DFT results

- Pd5Sn [C2/m, monoclinic]: DFT (r2SCAN) average nearest-neighbor distance at the 12-coordinate Pd site 2.805 Å